Computed values

bulk tetragonal (P42/nmc) HfO2, clamped to the polar phase's lattice in its (100) plane, pseudocubic indices, fourfold axis in the plane along the polar phase's long axis | PBEsol on r²SCAN+rVV10 geometries (remark: not checked against measurements) | energy relative to the polar phase at that lattice 83 meV per formula unit
bulk tetragonal (P42/nmc) Hf0.5Zr0.5O2, ordered alloy, clamped to the polar phase's lattice in its (100) plane, pseudocubic indices, fourfold axis in the plane along the polar phase's long axis | LDA on r²SCAN+rVV10 geometries (remark: not checked against measurements) | energy relative to the polar phase at that lattice 57 meV per formula unit